Ti2GeO6 (P42/mnm), (001)-oriented surface, 8.8 Å thick film; HISS; theoretical energy band gap: 4.02 eV
Ag3Al (C2/m), Pb_Al defect, 1/8 substitution; DFT-HSE06; average DOS within approximately ±0.4 eV of the Fermi level: 0.247 states/eV per atom
MoAl5 (C2/c), Y_Mo defect, 1/6 substitution; PET-OMAD-S (machine-learned potential); substitution energy E_sub: 1.47 eV
Ag23AuSn8 (P4/mmm); DFT-r2SCAN (remark: doubtful: the k-mesh, or the interpolation on it, may be too coarse); unit-cell parameter a: 8.408 Å; length of lattice vector c: 8.543 Å
Hf2TaNbGe2 (Immm), Zr substituting for Hf, 1 in 10; DFT-r2SCAN; average DOS within approximately ±0.4 eV of the Fermi level: 0.443 states/eV per atom
CuSn4 (P4/nbm), (101)-oriented surface, 6.4 Å thick film; N12 (remark: doubtful: it includes the strain energy of another functional's geometry); surface formation energy: 0.43 J m⁻²
Nb2Rh5Pt5 (C2/m), (100)-oriented surface, 15.6 Å thick film; DFT-HSE06; average DOS within approximately ±0.2 eV of the Fermi level: 0.676 states/eV per atom
Hf4NiSn (P4/mcc), Ge_Sn defect, 1/4 substitution; DFT-HSE06; average DOS within approximately ±0.4 eV of the Fermi level: 0.706 states/eV per atom
Ca6Zn5Sn (Immm); PET-OMat-S (machine-learned potential); bulk modulus: 32 GPa
Zr4Zn2In5 (P2/m), Hg_Zn defect, doped with 25% mercury; DFT-HSE06; average DOS within approximately ±0.4 eV of the Fermi level: 0.333 states/eV per atom
Ti4CoNi3 (Amm2); SevenNet-0 (machine-learned potential) (remark: doubtful: the cell and its end members may not have kept one structure); alloy formation enthalpy from the Cmcm parent compounds TiCo and TiNi: 2.128 meV per atom
Y3Se2S2 (C2/m), (001)-oriented surface, 6.8 Å thick film; DFT-r2SCAN; surface formation energy: 0.54 J m⁻²
Cd5ZnO6 (C2/m), (010)-oriented surface, 4.9 Å thick film; r2SCAN+D3(BJ)-ATM; surface formation energy: 1.60 J m⁻²
ScCuZnAl (F-43m); MS-B86bl; average DOS within approximately ±0.4 eV of the Fermi level: 0.284 states/eV per atom
Ca3PBr3 (Pm-3m); DFT-r2SCAN; formation energy per atom: -2.11 eV atom⁻¹
InAl6P4As3 (R3m), V_As⁰ defect (site 3 of 3), 42-site supercell; DFT-r2SCAN; total spin moment per cell: 1 μB; highest spin moment of any atom: 0.093 μB
ordered Ta0.5Nb0.5W (P4/mmm), (110)-oriented surface, 4.5 Å thick film; DFT-r2SCAN; ⟨d_NN⟩: 2.658 Å; geometric slab thickness excluding atomic radii: 2.237 Å; minimum interatomic distance: 2.651 Å
Pb5CdS6 (C2/m), (010)-oriented surface, 18.5 Å thick film; BEEF-vdW (remark: doubtful: it includes the strain energy of another functional's geometry); surface formation energy: 0.43 J m⁻²
Hf15PdN16 (Fmm2); DFT-HSE06; average DOS within approximately ±0.4 eV of the Fermi level: 0.233 states/eV per atom
ZnGaNO (Pmc21), Zn_Ga⁰ defect, 32-site supercell; DD-r2SCANH (remark: doubtful: the run may have ended in a false, metastable or unconverged electronic or spin state); theoretical widest gap in the density of states around E_F: 2.415 eV; theoretical HOMO-LUMO gap: 0.000 eV; total spin moment per cell: 0.500 μB; highest spin moment of any atom: 0.109 μB
Ta5W (Cmmm), (010)-oriented surface, 6.9 Å thick film; DFT-r2SCAN; ⟨d_NN⟩: 2.776 Å; geometric slab thickness excluding atomic radii: 4.578 Å; minimum interatomic distance: 2.740 Å
VWSn (I4/mmm), (110)-oriented surface, 8.9 Å thick film; DFT-r2SCAN (remark: doubtful); vacuum work function: 4.73 eV
ordered In0.25Ga0.75Te0.75S0.25 (P3m1); DFT (LDA); theoretical HOMO-LUMO gap: 0.165 eV
Zn3Al2Te6 (R3), neutral Al-on-Zn antisite, 33-atom cell; DFT-r2SCAN; mean outward NN displacement Δr around the defect: 0.008 Å; displacement d_max of the most displaced host atom: 0.074 Å
Ti3Mo2Al (P4/mmm), Al_Mo⁰ defect, 24-site supercell; DFT-r2SCAN; mean outward NN displacement Δr around the defect: 0.036 Å; displacement d_max of the most displaced host atom: 0.069 Å
A-lanthana, S_O defect (6-fold site), 1/18 substitution; DFT-HSE06 (remark: doubtful); substitution energy E_sub: 1.74 eV
YCu3Ga2 (P63/mmc), Si substituting for Ga, 1 in 12; PET-MAD-S 1.6 (machine-learned potential); substitution energy E_sub: -0.26 eV
Fe2GeO5 (Cmcm), (001)-oriented surface, 9.4 Å thick film; DFT-HSE06 (remark: doubtful: it includes the strain energy of another functional's geometry); surface formation energy: 1.46 J m⁻²
TaW5 (C2/m), W_Ta⁰ defect, 36-site supercell; DFT-r2SCAN; mean outward NN displacement Δr around the defect: -0.019 Å; displacement d_max of the most displaced host atom: 0.019 Å
ordered BiI2.5Br0.5 (P1); HSE06+D3(BJ); bulk modulus: 15 GPa
BaMgAl2Si (Imm2), V_Ba⁰ defect, 25-site supercell; HISS; average DOS within approximately ±0.4 eV of the Fermi level: 0.221 states/eV per atom
LaPbSbO6 (P312), (11-20) surface, 10.9 Å film; r2SCAN+rVV10 (remark: doubtful: it includes the strain energy of another functional's geometry); surface formation energy: 1.35 J m⁻²